DFT results

PBEsol predicts that Ge substituting for Pt in L12 CrPt3 [Pm-3m] (16.7% Ge) has a mean density of states in a window of roughly ±0.4 eV centred on E_F of 0.803 states/eV per atom, a spin polarization near the Fermi level of 44.11 %, a net magnetic moment of the simulation cell (spin only) of 6.512 Bohr magnetons and a largest on-site spin moment of 2.994 Bohr magnetons. HISS gives Co3Cu3Sn2 [Pmmm, #47] a mean density of states in a window of roughly ±0.4 eV centred on E_F of 0.250 states/eV per atom, a spin polarization near the Fermi level of -19.22 % and a largest on-site spin moment of 1.807 Bohr magnetons. r2SCAN gives Sn3Ge2Si3 [Pmm2] a lattice constant a of 4.155 Å, a length of lattice vector b of 4.207 Å and a c-axis length of 11.89 Å. HISS predicts that the (010) surface of BeZnTe2 [Cm] (6.2 Å film) has a CBM depth below vacuum of 3.68 eV. optB88-vdW gives silver replacing nickel (Ag_Ni) in Ti3NiGe2Si2 [Pm, #6] (1/4 substitution) a mean density of states in a window of roughly ±0.4 eV centred on E_F of 0.586 states/eV per atom. r²SCAN+rVV10 gives the neutral molybdenum vacancy (V_Mo) (site 3 of 3) in Ta6Mo5Co [Immm, #71] (pure-element reservoirs, 24-atom supercell) a formation energy E_f of 3.06 eV. r2SCAN predicts that Ag2GaAl6(100) [C2/m, #12] (film 8.5 angstroms in thickness) has a ⟨d_NN⟩ of 2.757 Å, a film thickness t from the outermost nuclear positions of 6.835 Å and a smallest interatomic separation of 2.740 Å. PBEsol gives Co3RhAs4S4 [R3] a volume per atom of 14.4 A^3/atom. PET-MAD-S 1.6 (machine-learned potential) predicts that Mo3TeSSe4 [Cm] (remark: doubtful: it includes the strain energy of another functional's geometry) has an alloy formation enthalpy from the Cm parent compounds Mo3S2Se4 and Mo3Te2Se4 of -0.935 meV atom⁻¹. r²SCAN+D3(BJ) gives Bi4TeSeS [P2_1/m, #11] a mass density of 8.108 g/cm3, a ⟨d_NN⟩ of 2.940 Å, a lattice constant a of 7.409 Å, a length of lattice vector b of 4.285 Å, a c-axis length of 14.09 Å and a conventional-cell β of 100.2 °. PBEsol predicts that Mg3La4Ge(110) [P4/mmm, #123] (film 8.3 angstroms in thickness) has a surface energy γ of 0.85 J/m^2. r²SCAN+rVV10 gives chromium replacing manganese (Cr_Mn) in sodium permanganate [P2_1/c, #14] (1/4 substitution) (remark: doubtful: it relaxed to a cell whose proportions differ from the given one's by over 8%) a substitution energy of -0.50 eV. Measurements on Ca3V2O8 (R3c) find a formation enthalpy of -3782.5 kJ/mol (298 K). PBEsol predicts that Ca3V2O8 [C2/m] has a formation energy from the elements of -2.84 eV/atom. BEEF-vdW gives Zr5Te4 [I4/m] a mean density of states in a window of roughly ±0.4 eV centred on E_F of 0.691 states/eV per atom. r2SCAN predicts that gadolinium replacing indium (Gd_In) (4-fold site) in indium monotelluride [I4/mcm, #140] (1/16 substitution) has a calculated E_LUMO − E_HOMO of 0.198 eV. rVV10 gives P substituting for Se (site 5 of 5) in In3Ga5Se5S3 [P3m1] (1 in 15) a substitution energy of 1.67 eV. r2SCAN gives CdHgSe2 [I-42d, #122] a lattice constant a of 6.154 Å and a c-axis length of 12.33 Å. TASK gives neutral argon at an interstitial site (Ar_i) in Hf6PdGa2 [P-62m, #189] (27 atoms per supercell) a mean density of states in a window of roughly ±0.4 eV centred on E_F of 0.600 states/eV per atom. WC predicts that MgLaYAg(110) [P4mm, #99] (film 10.6 angstroms in thickness) (remark: doubtful: it includes the strain energy of another functional's geometry) has a surface energy γ of 0.97 J/m^2. r²SCAN-L gives Ta3W3Si2Ge [P-62m] a volume per atom of 15.7 A^3/atom. SCAN+rVV10 predicts that cubic spinel cadmium indate has a calculated VBM–CBM gap of 1.45 eV. GW (G₀W₀@PBEsol) predicts that Cs2CoS2F [P-3m1, #164] has a calculated VBM–CBM gap of 1.39 eV. PBEsol predicts that MnBiSe2Br(001) [Pnma, #62] (film 12.7 angstroms in thickness) (remark: not the ground state) has a largest on-site spin moment of 4.299 Bohr magnetons. rev-vdW-DF2 predicts that ScPtSn(11-20) [P6_3mc, #186] (film 9.0 angstroms in thickness) has a mean density of states in a window of roughly ±0.2 eV centred on E_F of 0.725 states/eV per atom. SCAN+rVV10 gives gadolinium replacing lanthanum (Gd_La) (site 1 of 2) in La2W2O9 [P-1, #2] (1/4 substitution) a net magnetic moment of the simulation cell (spin only) of 7 Bohr magnetons and a largest on-site spin moment of 6.825 Bohr magnetons. r2SCAN gives the (100) surface of CuZn2Al [I4/mmm] (7.5 Å film) a ⟨d_NN⟩ of 2.593 Å, a film thickness t from the outermost nuclear positions of 5.841 Å and a smallest interatomic separation of 2.486 Å. r2SCAN gives Cs substituting for Ra in Ra2YOsO6 [Fm-3m] (1 in 8) (remark: not the ground state) a lattice constant a of 8.457 Å, an average distance from the dopant site to its 12 nearest neighbors of 3.064 Å and an atomic volume change ΔΩ/Ω_0 of -0.138 %. PBEsol gives selenium replacing chlorine (Se_Cl) in a sheet of OsO2Cl2 (1/8 substitution) a lattice constant a of 3.690 Å, a geometric thickness (center to center of the outermost atoms) of 5.367 Å, a mean distance between the dopant and the closest atom of 2.166 Å and an areal strain based on area per atom of -0.194 %. PBEsol predicts that TaNi3 [P63/mmc] has a formation energy from the elements of -0.37 eV/atom. rMS-RPBEl gives a neutral Fe-on-Cr antisite (site 2 of 2) in MgFeCr4O8 [Imm2] (28-atom cell, from the pure elements) (remark: doubtful: it includes the strain energy of another functional's geometry) a formation energy E_f of 1.92 eV. PBEsol predicts that the neutral iridium vacancy (V_Ir) in IrRhCo2 [I-4m2, #119] (36 atoms per supercell) has a mean density of states in a window of roughly ±0.4 eV centred on E_F of 1.433 states/eV per atom, a spin polarization near the Fermi level of -13.83 %, a net magnetic moment of the simulation cell (spin only) of 21.69 Bohr magnetons and a largest on-site spin moment of 1.315 Bohr magnetons. PBEsol gives the (110) surface of Nb2O3 [C2/c] (8.8 Å film) a surface energy γ of 1.84 J/m^2.